Computed values

Dy2NpN4 (Pbam) was studied in r²SCAN shifted to the HSE06 gap (remark: 4f levels left out), where its calculated excess of the optical onset over the energy gap equals 0.69 eV, its threshold energy for direct absorption of 10 per micrometer equals 3.52 eV, its direct absorption coefficient at 589 nm equals 0.00 per μm and its theoretical maximum power conversion efficiency of a 0.5 μm thick solar cell from direct absorption equals 5.3 %.

Within r²SCAN+rVV10 shifted to the HSE06 gap, rhombohedral KMg4As3 (R-3m) is found to have a calculated excess of the optical onset over the energy gap of 0.40 eV, a threshold energy for direct absorption of 10 per micrometer of 3.07 eV, a direct absorption coefficient at 589 nm of 1.4 per μm and a theoretical maximum power conversion efficiency of a 0.5 μm thick solar cell from direct absorption of 21.5 %.

triclinic C11H10BF2IN2 (P-1) was studied in r²SCAN+rVV10 shifted to the HSE06 gap, where its calculated excess of the optical onset over the energy gap equals 0.05 eV, its threshold energy for direct absorption of 10 per micrometer equals 2.46 eV, its direct absorption coefficient at 589 nm equals 0.00 per μm and its theoretical maximum power conversion efficiency of a 0.5 μm thick solar cell from direct absorption equals 12.3 %.

Within r²SCAN shifted to the HSE06 gap, orthorhombic KLiPu2S4 (Cmcm) is found to have a calculated excess of the optical onset over the energy gap of 0.54 eV, a threshold energy for direct absorption of 10 per micrometer of 1.88 eV, a direct absorption coefficient at 589 nm of 12 per μm and a theoretical maximum power conversion efficiency of a 0.5 μm thick solar cell from direct absorption of 18.3 %.

orthorhombic PrDyS3 (Pnma) was studied in r²SCAN shifted to the HSE06 gap (remark: 4f levels left out), where its calculated excess of the optical onset over the energy gap equals 0.85 eV, its threshold energy for direct absorption of 10 per micrometer equals 3.03 eV, its direct absorption coefficient at 589 nm equals 0.89 per μm and its theoretical maximum power conversion efficiency of a 0.5 μm thick solar cell from direct absorption equals 13.1 %.

trigonal TlPbVBr6 (P312) was studied in r²SCAN+U+rVV10 shifted to the HSE06 gap, where its calculated excess of the optical onset over the energy gap equals 0.05 eV, its threshold energy for direct absorption of 10 per micrometer equals 3.87 eV, its direct absorption coefficient at 589 nm equals 0.00 per μm and its theoretical maximum power conversion efficiency of a 0.5 μm thick solar cell from direct absorption equals 18.9 %.

Rb2BaPu2O7 (I4/mmm) was studied in r²SCAN shifted to the HSE06 gap, where its calculated excess of the optical onset over the energy gap equals 0.43 eV, its threshold energy for direct absorption of 10 per micrometer equals 3.45 eV, its direct absorption coefficient at 589 nm equals 0.00 per μm and its theoretical maximum power conversion efficiency of a 0.5 μm thick solar cell from direct absorption equals 5.8 %.

triclinic YPSe3S (P-1) was studied in r²SCAN+rVV10 shifted to the HSE06 gap, where its calculated excess of the optical onset over the energy gap equals 0.57 eV, its threshold energy for direct absorption of 10 per micrometer equals 3.39 eV, its direct absorption coefficient at 589 nm equals 0.00 per μm and its theoretical maximum power conversion efficiency of a 0.5 μm thick solar cell from direct absorption equals 10.0 %.